Calculated properties

LAK ΔSCF on r2SCAN geometries predicts that an O atom (neighbours In at 2.16 Å (which has 6 O), In at 2.18 Å (6 O), In at 2.19 Å (6 O); 3.76 Å from the defect) at an O vacancy (charge 0; the missing O was bonded to 2 Ga and 1 Zn; nearest metals Zn at 1.4 Å, Ga at 1.6 Å, Ga at 2.6 Å, Ga at 3.2 Å and Zn at 3.5 Å) in melt-quenched amorphous InGaZnO₄ (quench rate 3 K/ps) (remark: not checked against measurements; a learned potential made the glass) has an O 1s XPS binding energy shift vs. the mean over O atoms in the defect-free film of -0.78 eV.